Calculated properties

- homogeneous gas-phase ligand metathesis TaBr$_5$ + SiH$_3$N(CH$_3$)$_2$ → Ta(N(CH$_3$)$_2$)Br$_4$ + SiH$_3$Br: PBE0-D3(BJ)//ωB97X-D3(BJ) (remark: not checked against measurements) activation enthalpy at 298 K relative to the separated reactants on the singlet surface 16.7 kJ mol⁻¹